DFT results

Task: estimate the r2SCAN+rVV10 result for a-Si21.8Y13.9Al1.9O53.1N9.4 (remark: a learned potential made the glass; this method failed its lab check; its conductivities tend to be low).
Answer: Allen-Feldman thermal conductivity (100 K) 0.403 W/(m K), Allen-Feldman thermal conductivity (150 K) 0.552 W/(m K), Allen-Feldman thermal conductivity (200 K) 0.654 W/(m K), Allen-Feldman thermal conductivity (250 K) 0.727 W/(m K), Allen-Feldman thermal conductivity (400 K) 0.853 W/(m K) and Allen-Feldman thermal conductivity (500 K) 0.897 W/(m K)

Task: estimate the r2SCAN+rVV10 result for amorphous tin-germanium-selenium (12 at.% Sn, 16 at.% Ge and 72 at.% Se) (remark: a learned potential made the glass; this method failed its lab check; its conductivities tend to be low).
Answer: Allen-Feldman thermal conductivity (100 K) 0.123 W/(m K), Allen-Feldman thermal conductivity (150 K) 0.130 W/(m K), Allen-Feldman thermal conductivity (200 K) 0.133 W/(m K), Allen-Feldman thermal conductivity (250 K) 0.134 W/(m K), Allen-Feldman thermal conductivity (400 K) 0.136 W/(m K) and Allen-Feldman thermal conductivity (500 K) 0.136 W/(m K)

Q: What does r2SCAN+rVV10 give for amorphous In61Ga32Zn7 oxide (remark: a learned potential made the glass; this method failed its lab check; its conductivities tend to be low)?
A: The Allen-Feldman thermal conductivity (600 K) is 0.874 W/(m K).

Q: What does r2SCAN+rVV10 give for amorphous germanium-arsenic-sulfur (8 at.% Ge, 12 at.% As and 80 at.% S) (remark: a learned potential made the glass; this method failed its lab check; its conductivities tend to be low)?
A: The Allen-Feldman thermal conductivity (100 K) is 0.136 W/(m K), the Allen-Feldman thermal conductivity (150 K) is 0.147 W/(m K), the Allen-Feldman thermal conductivity (200 K) is 0.152 W/(m K), the Allen-Feldman thermal conductivity (250 K) is 0.155 W/(m K), the Allen-Feldman thermal conductivity (400 K) is 0.159 W/(m K) and the Allen-Feldman thermal conductivity (500 K) is 0.160 W/(m K).

Q: What does r2SCAN+rVV10 give for a-Ti29.3Ba3.4Zr1.7O65.5 (remark: a learned potential made the glass; this method failed its lab check; its conductivities tend to be low)?
A: The Allen-Feldman thermal conductivity (100 K) is 0.471 W/(m K), the Allen-Feldman thermal conductivity (150 K) is 0.690 W/(m K), the Allen-Feldman thermal conductivity (200 K) is 0.849 W/(m K), the Allen-Feldman thermal conductivity (250 K) is 0.964 W/(m K), the Allen-Feldman thermal conductivity (400 K) is 1.15 W/(m K) and the Allen-Feldman thermal conductivity (500 K) is 1.21 W/(m K).

Task: estimate the r2SCAN+rVV10 result for a-Si24.9Al8.1B2.1O65 (remark: a learned potential made the glass; this method failed its lab check; its conductivities tend to be low).
Answer: Allen-Feldman thermal conductivity (100 K) 0.448 W/(m K), Allen-Feldman thermal conductivity (150 K) 0.627 W/(m K), Allen-Feldman thermal conductivity (200 K) 0.753 W/(m K), Allen-Feldman thermal conductivity (250 K) 0.844 W/(m K), Allen-Feldman thermal conductivity (400 K) 1.01 W/(m K) and Allen-Feldman thermal conductivity (500 K) 1.07 W/(m K)

Q: What does r2SCAN+rVV10 give for amorphous germanium-tellurium-selenium (15 at.% Ge, 40 at.% Te and 45 at.% Se) (remark: a learned potential made the glass; this method failed its lab check; its conductivities tend to be low)?
A: The Allen-Feldman thermal conductivity (100 K) is 0.120 W/(m K), the Allen-Feldman thermal conductivity (150 K) is 0.125 W/(m K), the Allen-Feldman thermal conductivity (200 K) is 0.126 W/(m K), the Allen-Feldman thermal conductivity (250 K) is 0.127 W/(m K), the Allen-Feldman thermal conductivity (400 K) is 0.128 W/(m K) and the Allen-Feldman thermal conductivity (500 K) is 0.129 W/(m K).

Task: estimate the r2SCAN+rVV10 result for a-La22.6Zr14.5O62.9 (remark: a learned potential made the glass; this method failed its lab check; its conductivities tend to be low).
Answer: Allen-Feldman thermal conductivity (600 K) 0.915 W/(m K)

Q: What does r2SCAN+rVV10 give for amorphous Ge30Sb18Te52 (remark: a learned potential made the glass; this method failed its lab check; its conductivities tend to be low)?
A: The Allen-Feldman thermal conductivity (100 K) is 0.154 W/(m K), the Allen-Feldman thermal conductivity (150 K) is 0.161 W/(m K), the Allen-Feldman thermal conductivity (200 K) is 0.163 W/(m K), the Allen-Feldman thermal conductivity (250 K) is 0.165 W/(m K), the Allen-Feldman thermal conductivity (400 K) is 0.166 W/(m K) and the Allen-Feldman thermal conductivity (500 K) is 0.166 W/(m K).

Q: What does r2SCAN+rVV10 give for a-Zn11.3Ga10.9In9.3Sn8.9O59.5 (remark: a learned potential made the glass; this method failed its lab check; its conductivities tend to be low)?
A: The Allen-Feldman thermal conductivity (600 K) is 0.895 W/(m K).

Q: What does r2SCAN+rVV10 give for a-Ti17.2Al6.9Te10.3O65.5 (remark: a learned potential made the glass; this method failed its lab check; its conductivities tend to be low)?
A: The Allen-Feldman thermal conductivity (100 K) is 0.396 W/(m K), the Allen-Feldman thermal conductivity (150 K) is 0.564 W/(m K), the Allen-Feldman thermal conductivity (200 K) is 0.688 W/(m K), the Allen-Feldman thermal conductivity (250 K) is 0.778 W/(m K), the Allen-Feldman thermal conductivity (400 K) is 0.930 W/(m K) and the Allen-Feldman thermal conductivity (500 K) is 0.979 W/(m K).

Task: estimate the r2SCAN+rVV10 result for a-La23.5Zr6Hf4.5Ti3.4O62.8 (remark: a learned potential made the glass; this method failed its lab check; its conductivities tend to be low).
Answer: Allen-Feldman thermal conductivity (600 K) 0.854 W/(m K)